Computed values

| formula | symmetry | system | method | remark | result |
|---|---|---|---|---|---|
| orthorhombic rhodium monosilicide | Pnma | unsupported nanowire of diameter 1.06 nm with its axis along [010], made, 20 atoms per unit cell, composition Rh10Si10 | RPBE on rescaled r2SCAN geometries | partly reconstructed from the ideal cut | DOS at E_F 0.695 states/(eV atom) |
| adlayer of CHC on Si-terminated PtSi(011) (axes b < a < c) | - | A = 1.58 nm² | rev-vdW-DF2 | the surface itself rearranges | work function for an areal density of 7.6 adsorbates per nm² 3.65 eV; q_Bader per adsorbate (average, 7.6 nm⁻²) -0.78 e; work function for an areal density of 10.1 adsorbates per nm² 3.68 eV; q_Bader per adsorbate (average, 10.1 nm⁻²) -0.78 e; work function for an areal density of 10.8 adsorbates per nm² 3.52 eV; q_Bader per adsorbate (average, 10.8 nm⁻²) -0.79 e |
| 4H-carborundum | - | (Vac(C)–B(Si)) defect complex, hk configuration, C(h) and Si(k) sites, total magnetic moment 1 μ_B for q = 0 and 0 μ_B for q = -1 | HISS | such barriers missed their lab check, and real ones can be far lower | electron capture barrier E_b (classical, CCD, initial charge state q = 0) 0.03 eV; electron capture barrier from Marcus theory (initial charge state 0) 0.00 eV |
| the gas-phase dissociative electron attachment e⁻ + MoF2Cl3 → MoFCl3⁻ + F | - | - | CCSD(T)//ωB97X-D3(BJ) | not checked against measurements; some of this molecule's thresholds have a large triples correction | thermodynamic energy threshold E_thr at 0 K 0.83 eV |
| Nb substituting for Mo adjacent to V_S in free-standing monolayer 2H-MoS2 | - | - | rev-vdW-DF2 | not checked against measurements | pair binding energy (> 0 is attractive) for neutral pair from neutral constituents 0.15 eV |
| hexagonal boron nitride | - | S(N) center | HSE06 | this method missed its lab check | highest thermodynamically stable charge state 1 e; minimum stable charge state -1 e |
| gas-phase dissociative ionization e⁻ + Si(iPr)F3 → Si(iPr)F2 + F⁺ + 2 e⁻ | - | - | PBE0-D3(BJ)//ωB97X-D3(BJ) | not checked against measurements | thermodynamic energy threshold E_thr at 0 K 24.17 eV |
| low-density a-InGaZnO4 model with ρ = 5.24 g·cm⁻³ | - | O atom (bonded to 3 In; 3.76 Å from the defect) at an O vacancy (charge +2; the missing O was bonded to 1 In, 1 Ga and 1 Zn; nearest metals In at 2.5 Å, Zn at 2.7 Å, Ga at 2.8 Å, Zn at 3.0 Å and In at 3.1 Å) | r²SCAN | not checked against measurements; a learned potential made the glass; without the cell's charged background, about 0.2 eV higher per unit of positive charge; with the core hole its sign may differ | initial-state ΔBE(O 1s) vs. the O mean in the defect-free film -0.65 eV; O 1s binding energy shift without final-state effects, relative to the same atom in the absence of the defect 0.10 eV |
| the gas-phase dissociative ionization e⁻ + TaCl4(NEt2) → TaCl4 + NEt2⁺ (rearranged) + 2 e⁻ | - | - | ωB97M-V//ωB97X-D3(BJ) | not checked against measurements | thermodynamic energy threshold E_thr at 0 K 8.30 eV |
| reaction Ru(C6H6)(chd)* + O* → Ru(C6H6)* + cyclo[CH(O)CH2CH2CHCHCH]* on Ru(0001) precovered with 5.0 O per nm² | - | 1.59 nm² cell, chd: 1,3-cyclohexadiene | r2SCAN+rVV10//rev-vdW-DF2 | the same calculation in rev-vdW-DF2 missed its lab check on clean surfaces' barriers; only an estimate, as no saddle converged | reaction barrier referenced to the separately adsorbed reactants 4.77 eV |
| aluminium oxide | - | Al knock-on, corundum-type, 190-atom simulation cell at 0 K, primary knock-on atom bonded to 6 O, launched towards one of them ~3° off the bond, 3° off the vector to a bonded neighbour, 115° from [0001], aimed 0.1 Å off the centre of the O atom 1.9 Å ahead | r2SCAN molecular dynamics | this method missed its lab check in oxides; from the kinematics of one head-on collision with a free atom | minimum xenon ion kinetic energy to reach the recoil threshold for any stable defect 66.1 eV; threshold electron energy for any lasting knock-on damage 344 keV |
| 1L-WSe2 on polar 1L-In2S3 (α-In2Se3 type) | - | 2×2/√3×√3 interface, twist θ = 30°, polar sheet strained to commensurability, its P toward WSe2, contact on its CN = 4 side | rev-vdW-DF2 | not checked against measurements | E_v(WSe2) − E_v(polar layer) 0.261 eV; WSe2 VBM with respect to the vacuum level below the polar layer -6.820 eV |
| a-In–Ga–Zn–O with cation ratio In:Ga:Zn = 5:1:3 | - | O atom (bonded to 2 In and 1 Ga; 3.27 Å from the defect) at an O vacancy (charge 0; the missing O was bonded to 3 In and 1 Zn; nearest metals In at 1.7 Å, In at 1.8 Å, In at 2.7 Å, Zn at 2.7 Å and In at 3.6 Å) | r²SCAN | not checked against measurements; a learned potential made the glass; with the core hole its sign may differ | initial-state ΔBE(O 1s) vs. the O mean in the defect-free film -0.44 eV; O 1s binding energy shift without final-state effects, relative to the same atom in the absence of the defect -0.11 eV |
| Al vacancy on Al/Ni-terminated D513 Ni2Al3(01-11) | - | unreconstructed, termination with the lowest surface energy | RPBE + transition-state theory with r2SCAN vibrations | the same calculation in r2SCAN missed its lab check on pure metals' adatoms; its lowest form is Ni vacancy plus Ni on Al's site; a lower form of the defect may exist; this ideal face wouldn't be stable in equilibrium | base-10 logarithm of the defect diffusion coefficient (cm²/s) across [100] at 300 °C -13.3; log10 surface mass diffusivity δD [cm³/s], stoichiometric crystal, across [100], 100 °C -44.5; log10 surface mass diffusivity δD [cm³/s], stoichiometric crystal, across [100], 300 °C -31.9; log10 surface mass diffusivity δD [cm³/s], stoichiometric crystal, across [100], 400 °C -28.4 |
| (111) surface of silicon with one H atop every top-layer Si atom | - | etch step (*Si)2SiBr2 + Br(g) → (*Si)SiBr3 + *Si• (Br• breaking the Si-Si back bond; once the site has reacted with 1 HBr), cell area 1.15 nm² | HSE06-D3(BJ)//r2SCAN+rVV10 with a ωB97M-V cluster correction | not checked against measurements; the path was followed in a higher electronic state; without the halogen atom's spin-orbit coupling | energy of the product relative to the separated reactants -0.93 eV |
| wurtzite AlN with Mg on 8.33% of the cation sites and Si on 8.33% of the cation sites | - | (0001) film at +2% biaxial strain, one quasi-random Al40Mg4Si4N48 cell | PBEsol | not checked against measurements | lattice parameter a 3.181 Å; c 4.926 Å |
| clean NiSi(010) (Pnma setting, b the shortest axis) | - | surface Si atom (bonded to 4 Ni and Si, and to N of the adsorbate; level with the adsorbate-free surface's top heavy atom) beside intact adsorbed HNEtMe, adsorbed at an areal density of 0.89/nm² | PBEsol ΔSCF on r2SCAN+rVV10 geometries | its lab check passed, but had no case like this; the thin slab distorts; the surface is metastable, as it has a lower form | Si 2p3/2 BE (vs. E_F, one-point calibration to experiment) 99.97 eV; Si 2p3/2 relative binding energy (substrate line set to zero) 0.21 eV |
| Ti-substituted InGaZnO4 (R3m, 25% of the Zn sublattice, 3.1×10²¹ cm⁻³) | - | crystal with separate Ga and Zn layers, neutral dopants in a periodic supercell, undoped r2SCAN lattice parameters, without SOC | HSE06 on r2SCAN geometries | not checked against measurements | theoretical intrinsic band gap of the host material 2.996 eV |
| symmetric Σ13(431)[-111] tilt boundary in an fcc aluminum bicrystal | - | - | PBEsol + Landauer transport | the same calculation in r2SCAN missed its lab check | Sharvin-corrected specific resistance 0.326 fΩ m²; ⟨R⟩, average electron reflection probability 32.3 %; Landauer conductance per unit area 0.9927 ×10¹⁵ S/m² |
| ionizing collision of an electron with a free ZrCl3(O2CH) molecule producing ZrCl2(O2CH) + Cl⁺ + 2e | - | - | r2SCAN-D4//ωB97X-D3(BJ) | not checked against measurements | thermodynamic energy threshold E_thr at 0 K 17.80 eV |
| incoming H atom adsorbed on Rh(111) with 6.0 NH per nm² already on the surface | - | A = 1.01 nm² | rev-vdW-DF2 | - | q_Bader(ads) -0.15 e; work function change upon adsorption, ΔΦ -0.03 eV; highest-frequency harmonic mode of the adsorbate 1161 cm⁻¹ |
| Ba-substituted m-phase HfO2 (P21/c) with a Ba cation fraction of 6.25% and a compensating O-vacancy fraction of 3.12% | - | ε_xx = ε_yy = 0% referred to the polar phase's (001) plane, this phase's own lowest-energy orientation, one SQS realization, Hf30Ba2O62 | r2SCAN+rVV10 | - | cell volume normalised by the number of cation sites 35.07 Å3; average in-plane normal stress, (σ_1 + σ_2)/2, tension positive 0.7 GPa |
| Al(CH3CH(CH2)CH3)2(iPr-amd) adsorbed on Al/Ni-terminated NiAl(110) | - | iPr-amd: N,N'-diisopropylacetamidinate | rev-vdW-DF2 | this method missed its lab check on binding energies | harmonic free energy of adsorption at 10 Pa and 200 °C 0.38 eV; harmonic free energy of adsorption at 10 Pa and 300 °C 0.68 eV; harmonic free energy of adsorption at 10 Pa and 400 °C 0.98 eV |
| Cl replacing Ni at the coincidence heterointerface of NiAl(110) and the Si-terminated (111) face of 3C-SiC | - | on the highest-compression Ni site, 1 solute per 1.16 nm², 10:14 surface-cell ratio, 10.9° in-plane rotation, SiC under 1.4% and -0.6% strain | r²SCAN | not checked against measurements; an idealized interface, with no sites tried inside the SiC | segregation energy E_seg (zero: solute substituting in bulk NiAl, negative: bound) -0.21 eV |
| W substituting for Co at the Σ11 (113)[1-10] symmetric tilt grain boundary in fluorite CoSi2 | - | one solute atom per 0.94 nm² | PBEsol | not checked against measurements; the fracture surfaces are metastable | Rice-Wang embrittlement energy per solute atom, signed negative for embrittlers and positive for cohesion enhancers, solute at its lowest-energy site on either fracture surface -0.12 eV |
| SiHCl2 adsorbed on the Ni(111) surface | - | - | r2SCAN+rVV10//rev-vdW-DF2 | the same calculation in rev-vdW-DF2 missed its lab check; some starts fell apart, so it may be short-lived | formation energy referenced to gas-phase HCl, SiH4 and H2 -3.26 eV |
| isolated Ru adatom on Cu(100) whose top layer contains Ir at a fraction of 1/4 | - | - | r2SCAN+rVV10 | the adatom is metastable, as it's lower once it enters or rearranges the surface; the added element's arrangement is assumed | nearest-neighbor Ir distance at the lowest-energy site 2.38 Å; vertical adatom height in the most favourable adsorption site, referenced to the clean surface's outermost atom 1.65 Å; Bader charge at the lowest-energy site 0.10 e; magnitude of the adatom's Hirshfeld magnetic moment (spin only) at the lowest-energy site 2.21 Bohr magnetons |
| a-In–Ga–Zn–O with cation ratio In:Ga:Zn = 1:1:4 | - | O atom (neighbours Ga at 1.92 Å (which has 4 O), Ga at 1.98 Å (4 O), Zn at 2.06 Å (4 O), Zn at 2.09 Å (4 O); 1.46 Å from the defect) at an O vacancy (charge +2; the missing O was bonded to 1 In, 1 Ga and 2 Zn; nearest metals Zn at 1.7 Å, Zn at 2.1 Å, Ga at 2.3 Å, In at 2.7 Å and Zn at 3.1 Å) | r2SCAN with half a core hole | such values missed their lab check; a learned potential made the glass | change in oxygen K-edge X-ray absorption onset energy from that of the same atom without the defect 0.42 eV; O K-edge XAS centroid shift vs. the same atom in the defect-free structure -0.67 eV |
| non-crystalline Ga2O3 | - | O vacancy (charge +1; the missing O was bonded to 4 Ga; nearest metals Ga at 1.7 Å, Ga at 2.1 Å, Ga at 2.2 Å, Ga at 2.3 Å and Ga at 3.3 Å) | HSE06 | not checked against measurements; a learned potential made the glass | ΔE vs. the mean of the q+1 and q−1 charge states (state q never stable if ΔE > 0) 0.99 eV |
| CH(ads) → C(ads) + H(ads) over Al-terminated RuAl (100) | - | - | optB88-vdW//rev-vdW-DF2 | not checked against measurements | ΔE_rxn (species adsorbed separately) 0.42 eV |
| glassy Ta2O5 | - | one He atom, guest in the most stable position of one cell, its centre 3.16 Å from the nearest atom of the empty glass, nearest guest–host pair He–O at 3.16 Å | r2SCAN on r2SCAN+rVV10 geometries | not checked against measurements; a learned potential made the glass | solution energy E_sol (gas-phase reference, negative = bound) -0.01 eV |
| baddeleyite-type hafnium dioxide | - | (Vac(O)–La(Hf)) defect complex, on O bonded to 3 Hf at 2.08 Å on average, magnetization 1 μB per cell at charge 0 and 0 μB per cell at charge -1 | DD-r2SCAN + one-dimensional multiphonon theory with HSE06 coupling | other routes probably dominate; such values missed their lab check badly, and real capture can be far faster | σ_n(T = 300 K) for direct multiphonon capture of an electron at a defect of charge 0 1.6e-17 cm² |